We ran r2SCAN+rVV10 on HfO2 (polar orthorhombic Pca2₁) doped with Al on 12.5% of the cation sublattice and charge-balanced by vacancies on 3.12% of O sites ((111) film at -2% biaxial strain, one quasi-random Hf28Al4O62 cell, uniform polarization reversal with the polar and spacer layers swapping roles) (remark: not checked against measurements; a more distorted form of the stress-free polar phase is lower; probably an upper bound) and found that its switching barrier is 14.0 meV per formula unit. We ran TASK on V_O near the a-HfO2/a-Al2O3 interface (4.1 Å into the amorphous Al2O3 from interface 1, at a site bonded to 3 Al) (remark: one site in one model; shallow levels aren't counted; a nearby site is lower; a lower state of another sort isn't counted; a lower structure may be missing) and found that its stable charge with the Fermi level at the VBM of amorphous HfO2 is 2 e and its stable charge with the Fermi level at the CBM of amorphous HfO2 is 0.00 e. When chromium interstitial in amorphous InGaZnO4 (charge +3, mean over cells) is calculated with r2SCAN (remark: a learned potential made the glass), the Bader charge of Cr (at the start of migration) is 1.85 e, the net spin moment (at the start of migration) is 3 μB, the distance from Cr to its nearest atom (at the start of migration) is 1.90 Å and the strain energy of the glass (at the start of migration) is 5.61 eV. When initially bare hexagonal La2O3(0001) after adsorption of 7.5 HF per nm² (1.20 nm² cell) is calculated with RPBE//r2SCAN+rVV10 (remark: a rebuilt layer, which a real surface needn't reach), the shift of the vacuum level from the unmodified surface (against the potential deep in the slab) is -1.94 eV.